First-principles data

Within DD-PBE0 on HSE06 geometries, Cr on Al's site in wurtzite AlN (space group P63mc) (charge +2, spin 1/2, about Cs symmetry, nucleus: Al with 4 N at 1.87 to 1.98 Å, 3.12 Å from the atom with the most spin) is found to have an aluminum-27 nuclear quadrupole coupling eQV_zz/h of 9.34 MHz and a local spin population from Voronoi analysis of 0.001 electrons.
Magnesium substituting for aluminum complexed with carbon substituting for oxygen in α-aluminium oxide (space group #167) (charge -1, spin 1, about C1 symmetry, nucleus: Al with 5 O at 1.85 to 1.99 Å and 1 C at 2.07 Å, 2.07 Å from the atom with the most spin) was studied in PBEsol on HSE06 geometries, where its aluminum-27 nuclear quadrupole coupling eQV_zz/h equals -3.93 MHz and its local spin population from Voronoi analysis equals 0.061 electrons.